{"compound": "orthorhombic HfSnS4", "space_group": "Pmc21", "system": "ultrathin sheet, 3-layer stack", "method": "vdW-DF-cx", "ionisation energy [eV]": 6.46}
{"compound": "MgCu2SiS4", "space_group": "I-42m", "system": "(100) surface, 10.8 Å film", "method": "DFT-r2SCAN", "ionisation energy [eV]": 5.76}
{"compound": "monoclinic Ba2OHI", "space_group": "C2/m", "system": "(100) face, 12.2 Å slab", "method": "DFT-r2SCAN", "ionisation energy [eV]": 4.78}
{"compound": "hexagonal NiCl2", "space_group": "P63mc", "system": "ultrathin sheet, 3-layer stack", "method": "r2SCAN+rVV10", "ionisation energy [eV]": 7.25}
{"compound": "AgZnPO4", "space_group": "I-4", "system": "(100) surface, 12.8 Å film", "method": "DFT-PBEsol", "ionisation energy [eV]": 6.95}
{"compound": "tetragonal Fr4OCl2", "space_group": "I4/mmm", "system": "(100) face, 5.8 Å slab", "method": "HISS", "ionisation energy [eV]": 3.29}
{"compound": "rhombohedral MgHgZn2S4", "space_group": "R3m", "system": "(11-20) face, 5.9 Å slab", "method": "DFT-r2SCAN", "ionisation energy [eV]": 6.17}
{"compound": "ScSeCl", "system": "neutral vacant Sc site (Va_Sc) in a sheet, 36-atom supercell", "method": "DFT (LDA)", "remark": "doubtful", "ionisation energy [eV]": 6.81}
{"compound": "BaMoF6", "system": "slab model of the (11-20) surface, ~11 Å thick, indexed on the ordered crystal's axes", "method": "DFT-HSE06", "ionisation energy [eV]": 6.75}
{"compound": "rhombohedral Cd3Zn2Se2Te3", "space_group": "R3m", "system": "(11-20) face, 4.4 Å slab", "method": "HISS", "ionisation energy [eV]": 6.32}
{"compound": "trigonal InGaSeTe", "space_group": "P3m1", "system": "ultrathin sheet, 1L", "method": "TASK", "remark": "doubtful", "ionisation energy [eV]": 5.46}
{"compound": "cubic RhSbS", "space_group": "P213", "system": "(001) face, 9.0 Å slab", "method": "DFT-r2SCAN", "ionisation energy [eV]": 5.00}